{"compound": "TlBa2SbO6", "space_group": "C2/m", "method": "r2SCAN", "density [g/cm³]": 7.74, "formation energy with respect to competing phases [meV per atom]": -46, "atomization energy per atom [eV/atom]": 4.69}
{"compound": "NiTe", "space_group": "R3m, #160", "method": "r2SCAN", "density [g/cm³]": 8.09, "formation energy with respect to competing phases [meV per atom]": 4, "atomization energy per atom [eV/atom]": 3.65, "total density of states (TDOS) at EF [per eV per atom]": 0.53, "observed": "NiTe (NiAs type, P63/mmc): density = 8.08 g/cm³ (powder, pycnometry); NiTe (P63/mmc): cohesive energy = 660 kJ/mol (heats of formation)"}
{"compound": "BPSeS2", "space_group": "P-1, #2", "method": "r2SCAN+rVV10", "density [g/cm³]": 3.03, "formation energy with respect to competing phases [meV per atom]": 0, "atomization energy per atom [eV/atom]": 4.06}
{"compound": "BeSiN2", "space_group": "Pca21", "method": "r2SCAN", "density [g/cm³]": 3.13, "atomization energy per atom [eV/atom]": 5.87, "observed": "BeSiN2 (wurtzite, P63mc): density = 3.24 g/cm³ (X-ray density)"}
{"compound": "Pb2AlZr4N2", "space_group": "P63/mmc, #194", "method": "r2SCAN", "density [g/cm³]": 7.87, "atomization energy per atom [eV/atom]": 5.61, "total density of states (TDOS) at EF [per eV per atom]": 0.399}
{"compound": "Cs3InS3", "space_group": "C2/m", "method": "r2SCAN+rVV10", "density [g/cm³]": 3.94, "formation energy with respect to competing phases [meV per atom]": -39, "atomization energy per atom [eV/atom]": 3.35}
{"compound": "Cu2ScO4", "space_group": "C2/c", "method": "r2SCAN+U", "density [g/cm³]": 5.66, "formation energy with respect to competing phases [meV per atom]": 33}
{"compound": "MgLi2GeTe4", "space_group": "Pmn21, #31", "method": "r2SCAN", "density [g/cm³]": 4.12, "formation energy with respect to competing phases [meV per atom]": 12, "atomization energy per atom [eV/atom]": 2.95}
{"compound": "ScCu2Si2", "space_group": "I4/mmm", "method": "LDA", "density [g/cm³]": 5.48, "formation energy with respect to competing phases [meV per atom]": -39, "total density of states (TDOS) at EF [per eV per atom]": 0.22}
{"compound": "Al2SiO5", "space_group": "C2/c, #15", "method": "r2SCAN+rVV10", "density [g/cm³]": 4.01, "formation energy with respect to competing phases [meV per atom]": 77, "atomization energy per atom [eV/atom]": 6.51, "observed": "Al2SiO5 (phase not stated): density = 3.145 g/cm³"}
{"compound": "Y4HfN5", "space_group": "I4", "method": "r2SCAN", "density [g/cm³]": 7.22, "formation energy with respect to competing phases [meV per atom]": 12, "atomization energy per atom [eV/atom]": 6.65, "total density of states (TDOS) at EF [per eV per atom]": 0.14}
{"compound": "TaVO4", "space_group": "Cmmm", "method": "r2SCAN", "density [g/cm³]": 7.39, "formation energy with respect to competing phases [meV per atom]": 41, "atomization energy per atom [eV/atom]": 6.90}
{"compound": "PtMg7Ca24O32", "space_group": "Fmmm, #69", "method": "r2SCAN", "density [g/cm³]": 3.73, "formation energy with respect to competing phases [meV per atom]": 103, "atomization energy per atom [eV/atom]": 5.46}
{"compound": "Pt3Ni2Fe", "space_group": "Cmmm, #65", "method": "r2SCAN", "density [g/cm³]": 15.69, "formation energy with respect to competing phases [meV per atom]": -7, "atomization energy per atom [eV/atom]": 5.40, "total density of states (TDOS) at EF [per eV per atom]": 0.59}
{"compound": "NbSeS", "space_group": "P321, #150", "method": "r2SCAN+rVV10", "density [g/cm³]": 5.16, "formation energy with respect to competing phases [meV per atom]": 26, "atomization energy per atom [eV/atom]": 5.28, "total density of states (TDOS) at EF [per eV per atom]": 0.47}
{"compound": "CaHf3N4", "space_group": "R-3m", "method": "r2SCAN+rVV10", "density [g/cm³]": 10.81, "atomization energy per atom [eV/atom]": 7.17, "total density of states (TDOS) at EF [per eV per atom]": 0.188}